crystal; symmetry; theory; highest spin moment of any atom [Bohr magnetons]
monoclinic Ba2 F10 Mn2 Ni1; C2/m; PBE+U; 4.670